DFT results

compound & space group & case & theory & remark & result & observed \\
\hline
monoclinic Cd3Te2S & Cc & - & r2SCAN & - & volume 31.6 Å³/atom & - \\
spinel CoFe2S4 & - & - & r2SCAN & - & calculated band gap 0.00 eV & - \\
rhombohedral LaAgO2 & R-3m & - & r2SCANh & - & calculated least direct gap 3.82 eV; density 7.38 g/cm³ & - \\
monoclinic BaSn7S8 & Cm & temperature: 600, bands: hse06, carriers: holes, doping: 19 & strained cells' stresses (r2SCAN+rVV10) & - & longitudinal modulus, as AMSET was given it 57 GPa & - \\
rhombohedral FeRh15O24 & R3 & - & r2SCAN+U & - & density 7.79 g/cm³; energy above competing phases 12 meV/atom & - \\
orthorhombic BaNb2Si4O14 & Cmm2 & - & r2SCAN & - & formation energy -3.05 eV/atom & - \\
cubic Mn2TaGa & Fm-3m & - & r2SCAN & - & bulk modulus 114 GPa & - \\
trigonal K2Al4GeSiAs2(11-20) surface & P3m1 & - & r2SCAN+rVV10 & - & surface energy 0.67 J/m2 & - \\
Ti2H3Se & P-3m1 & - & r2SCAN & - & bulk modulus 51 GPa & - \\
Ba3Ir2O9 & P63/mmc & - & HSE06 & the magnetic order is undecided & magnetic moment 0.00 μB/atom & - \\
tetragonal Li5Ag4Sb3 & I-4m2 & - & r2SCAN, with independent particles & - & film's extinction coefficient k at 365 nm 2.97; film's refractive index n at 365 nm 3.59 & - \\
tetragonal NiMn4O5 & I4/m & element: O & harmonic phonons (r2SCAN+U, with PBEsol+U's Born charges) & - & lowest optical phonon at Γ (negative if imaginary) by r2SCAN+U 159 cm⁻¹; highest phonon at Γ without the LO shift by r2SCAN+U 450 cm⁻¹; lowest phonon among the waves that double the cell (negative if imaginary) by r2SCAN+U 107 cm⁻¹; most imaginary phonon (negative, or 0 if there is none) by r2SCAN+U 0 cm⁻¹; top of the phonon spectrum by r2SCAN+U 541 cm⁻¹; mean phonon frequency by r2SCAN+U 278 cm⁻¹ & - \\
orthorhombic PtSn3O8 & Cmmm & - & HSE06 & - & calculated band gap 2.86 eV & - \\
tetragonal Cs2Cu2In2Te5(001) surface & I-4 & - & r2SCAN+rVV10 & - & surface energy 0.29 J/m2 & - \\
thortveitite-type scandium disilicate & - & - & HSE06 with spin-orbit coupling where it matters, averaged at 300 K & - & mean hole mass in HSE06 3.51 mₑ & - \\
Hg2Mo2O7 & P-1 & - & HSE06 & - & calculated band gap 3.05 eV & - \\
rhombohedral WMo6(11-23) surface & R-3m & - & r2SCAN+D4 & - & work function 4.03 eV & - \\
Nb3W & Pmma & (001) surface & r2SCAN & - & work function 3.69 eV & - \\
hexagonal La2AgSi3 & P-6m2 & - & LDA & - & formation energy -0.65 eV/atom & - \\
monoclinic CsVSe2 & C2/c & - & HSE06 & - & calculated band gap 1.10 eV & - \\
rhombohedral Ge4Mo3N9 & R3m & - & r2SCAN & - & volume 11.4 Å³/atom & - \\
orthorhombic cobalt(III) oxide (Co2O3) & Pbcn & (010)-oriented surface, spin-paired calculation & r2SCAN & - & surface energy 2.39 J/m2 & - \\
monoclinic ordered CdSe1.5S0.5 & Pm & - & HSE06 & - & calculated least direct gap 1.46 eV & - \\
orthorhombic CuTaWSe4 & Pmn2_1 & - & r2SCAN & - & density 8.87 g/cm³; energy above competing phases 61 meV/atom; cohesive energy 4.89 eV/atom & - \\
monoclinic Ti3Nb3W2O16 & C2/m & - & optB86b-vdW & - & magnetic moment 0.00 μB/atom & - \\
monoclinic Sc4SiTe3(010) surface & P2/c & - & r2SCAN & - & work function 3.49 eV & - \\
ZnTiO3 & P21/c & - & r2SCANh & - & static dielectric constant 34.0 & ZnTiO3 (R-3): static permittivity = 19 (ceramic, at 10 GHz) \\
cubic Cu12Al17 & I-43m & wavelength: 1240, thickness: 10 & r2SCAN, for the best-conducting or the mean polarisation & - & energy of the lowest plasmon for the best-conducting or the mean polarisation 16.75 eV & - \\
cubic BAs & F-43m & - & G0W0 with spin-orbit coupling & - & calculated band gap 1.99 eV & band gap = 1.8 eV (approximate value) \\
tetragonal Ca2AgNi2V3O12 & I4_1/acd & temperature: 300 & r2SCAN+U & - & share of the heat-carrying phonons' scattering that is by four-phonon collisions at 300 K by the Boltzmann equation in r2SCAN+U 8.0 %; free path beyond which half of the heat is carried at 300 K by the Boltzmann equation in r2SCAN+U 31.0 nm & - \\
AlNbO3 & P-6m2 & - & r2SCAN, Reuss's bound at 300 K & - & Reuss bulk modulus at 300 K by r2SCAN 240.7 GPa & - \\
orthorhombic RbSr10SnSb9 & Iba2 & temperature: 300 & r2SCAN & - & share of the heat-carrying phonons' scattering that is by four-phonon collisions at 300 K by the Boltzmann equation in r2SCAN 11.9 %; free path beyond which half of the heat is carried at 300 K by the Boltzmann equation in r2SCAN 13.2 nm & - \\